We ran r2SCAN meta-GGA on Hf2Ti3Rh (R-3m) and found that its modulus of rigidity (G) is 52.1 GPa, its tensile modulus is 139 GPa, its Poisson ratio (ν) is 0.33, its calculated density is 9.30 g/cm³, its bulk modulus of elasticity is 137 GPa and its A^U is 0.27.
When HfCuGe (Pnma) is calculated with r2SCAN meta-GGA, the average interband ε₂ between 800 and 2500 nm is 27.
We ran r2SCAN meta-GGA on Ti8PtSn2 (C2/m) and found that its ρλ product along the least favorable axis is 30.1 ×10⁻¹⁶ Ω m².
We ran r2SCAN+rVV10 on TlCdAsCl6 (P312) and found that its nearest-neighbour bond length d(As–Cl) is 2.51 angstrom, its nearest-neighbour bond length d(Cd–Cl) is 2.63 angstrom and its nearest-neighbour bond length d(Tl–Cl) is 3.14 angstrom.
We ran HSE06 hybrid DFT on CoGa2IrO8 (Cmmm) and found that its theoretical energy band gap is 0.8 eV.
We ran r2SCAN+rVV10 on Cs2HgSb4S8 (P-1) and found that its number of electrons in occupied 5p states per Sb atom is 2.5, its number of electrons in occupied 3p states per S atom is 4.7 and its S 3p-band center vs. VBM (occupied states) is -2.10 eV.
We ran r2SCAN meta-GGA on Ru4RhPt4 (I4/mmm) and found that its real relative permittivity (n² − k²) at 633 nm is -36 and its imaginary part of the dielectric function at 633 nm is 40.
When Cs2LiNiF6 (C2/m) is calculated with r2SCAN+U, the absolute value of the nuclear quadrupole coupling constant of lithium is 0.122 MHz, the highest Li NQR frequency is 0.064 MHz, the electric field gradient Vzz at Ni is 15.4 ×10²¹ V/m², the nickel electric field gradient (EFG) asymmetry parameter is 0.16, the absolute value of the nuclear quadrupole coupling constant of nickel is 60.3 MHz and the highest Ni NQR frequency is 30.3 MHz.
When Au5GaBi (P4/mmm) is calculated with r2SCAN meta-GGA, the absorption cross section per unit volume of a small sphere in water from 400 to 700 nm is 18 μm²/μm³ and the absorption cross section per unit volume of a small sphere in water from 700 to 1350 nm is 2.8 μm²/μm³.
When Pt8Cu2Al (C2/m) is calculated with r2SCAN meta-GGA, the absolute value of the nuclear quadrupole coupling constant of aluminum is 2.52 MHz and the highest Al NQR frequency is 0.747 MHz.
We ran r2SCAN meta-GGA on B19 VPt (Pmma) and found that its θCW is -699 K.
When CeMgPd (P-62m) is calculated with r2SCAN meta-GGA, the μ_Ce is 1.04 μ_B.
When Y4PdAg3 (P4/mmm) is calculated with r2SCAN meta-GGA, the average QTAIM charge of Y is 1.61 e, the average QTAIM charge of Pd is -1.79 e and the average QTAIM charge of Ag is -1.55 e.
When ScIn2VO6 (R3) is calculated with r2SCAN+U shifted to the HSE06 gap, the theoretical energy difference ΔE (absorption onset minus band gap) is 0.37 eV, the threshold energy for direct absorption of 10 per micrometer is 4.91 eV, the 589 nm absorption coefficient due to k-conserving transitions is 0.00 per μm and the maximum theoretical PV efficiency for a 0.5-micrometer-thick absorber (direct absorption only) is 4.1 %.
When Co5FeO12 (C2/m) is calculated with r2SCAN+U+rVV10, the net magnetic moment μ is 0.2 Bohr magnetons per atom.
When C9H16O5S (P2_1) is calculated with r2SCAN + SOC, the spin splitting of the valence band is 0.00 meV and the SOC-induced conduction-band spin splitting is 0.00 meV.
We ran r2SCAN+rVV10 on (ClO2)NbF6 (Pmmn) and found that its electric field gradient Vzz at Nb is -3.73 ×10²¹ V/m², its niobium electric field gradient (EFG) asymmetry parameter is 0.14, its absolute value of the nuclear quadrupole coupling constant of niobium is 28.8 MHz, its highest Nb NQR frequency is 4.80 MHz, its electric field gradient Vzz at Cl is -20.0 ×10²¹ V/m² and its chlorine electric field gradient (EFG) asymmetry parameter is 0.14.
When Ca3Rh2Zn (R-3c) is calculated with r2SCAN meta-GGA, the density of states at the Fermi level is 0.39 per eV per atom.
When Cu2AgAu9 (P4/mmm) is calculated with r2SCAN meta-GGA, the N_3d(EF) of Cu in states/(eV·Cu atom) is 0.072, the N_4d(EF) of Ag in states/(eV·Ag atom) is 0.033 and the N_5d(EF) of Au in states/(eV·Au atom) is 0.097.
When Ti2Ni2Sn (Cmmm) is calculated with r2SCAN meta-GGA, the average interband ε₂ between 800 and 2500 nm is 33.
When Ca3Te2Se (Immm) is calculated with r2SCAN+rVV10, the m*h,a is 0.24 m_0, the mh* along c is 0.76 m_0 and the b-axis hole effective mass is 0.89 m_0.
We ran r2SCAN meta-GGA on Li4Pu3AsS8 (R-3m) and found that its number of electrons in occupied 3p states per S atom is 4.7 and its S 3p-band center vs. VBM (occupied states) is -3.10 eV.
We ran r2SCAN meta-GGA on Ti4GaGe7 (I-4m2) and found that its distance between nearest germanium atoms is 2.57 angstrom, its nearest-neighbour bond length d(Ga–Ge) is 2.59 angstrom and its nearest-neighbour bond length d(Ti–Ge) is 2.64 angstrom.
We ran r2SCAN shifted to the HSE06 gap on Cs2NpTa3O12 (R-3m) and found that its theoretical energy difference ΔE (absorption onset minus band gap) is 0.84 eV, its threshold energy for direct absorption of 10 per micrometer is 3.78 eV, its 589 nm absorption coefficient due to k-conserving transitions is 0.00 per μm and its maximum theoretical PV efficiency for a 0.5-micrometer-thick absorber (direct absorption only) is 2.2 %.